First-principles data

crystal; space group; case; method; remark; result
S2SeTeZn4; P-4m2, tetragonal; -; PET-MAD-S 1.6 (machine-learned potential); -; bulk modulus 63 GPa
Ag2HgCl2Br2; C2; -; DFT (LDA); doubtful: it includes the strain energy of another functional's geometry; formation enthalpy -0.55 eV/atom
Ni2CuAl; Pmmm; -; DFT (PBEsol); -; "lowest zone-center optical phonon frequency (negative if imaginary) 177.2 cm^-1; λ_e-ph 0.130; mean free path l_e of conduction electrons at 300 K 22.15 nm"
W; Pm-3n; +2.4% biaxial strain in the (110) plane; MACE-MPA-0 (machine-learned potential); without LO-TO splitting; highest-frequency Γ mode without LO–TO splitting 180 cm^-1
CaGa3Al4; P4/mmm; -; DFT (PBEsol); -; bulk modulus 64 GPa
Al3GaInP6Sc; P3, trigonal; -; DFT (r2SCAN); -; electron band mass 0.55 mₑ
Br3FHRb5; Cm, monoclinic; -; PBEsol+D3(BJ); -; formation enthalpy -1.94 eV/atom
CuPt4; I4/m, tetragonal; -; DFT (r2SCAN); -; lowest zone-center optical phonon frequency (negative if imaginary) 98.66 cm^-1
Nb2RhV; P4/mmm, tetragonal; +3% (001) biaxial strain; hybrid DFT (HSE06); -; average volume per atom 16.1 Å^3/atom
O2RbSb; C2/c, monoclinic; -; vdW-DF2; -; computed min. direct gap 2.083 eV
SrTe; P63/mmc; at 6 GPa; optB88-vdW; -; average volume per atom 33.3 Å^3/atom
Mn2CoGe; F-43m; -2% biaxial strain in the (001) plane; hybrid DFT (HSE06); doubtful: the run may have ended in a false, metastable or unconverged electronic or spin state; lowest zone-center optical phonon frequency (negative if imaginary) 147.7 cm^-1